Calculated properties

Task: estimate the r2SCAN result for ScPdSi [P-62m].
Answer: volume 16 Å³/atom

Task: estimate the HSE06 result for ordered Sr₀.₅Ca₀.₅Cd [Amm2] (remark: doubtful: it includes the strain energy of another functional's geometry).
Answer: energy of formation -0.3 eV/atom

Q: What does r2SCAN give for ordered Mg₀.₅Zn₀.₂₅Cd₀.₂₅Se [I-4]?
A: The mean electron mass is 0.18 m_e.

Q: What does r2SCAN give for CdAlSiN₃ [P2₁] (biaxially strained by +3% in the (100) plane, cell otherwise fixed) (remark: without LO-TO splitting)?
A: The top optical phonon is 848 cm-1.